Within DFT-PBE, Ti2ScKO6 in #25 (remark: doubtful) is found to have a me* of 1.50 m_0.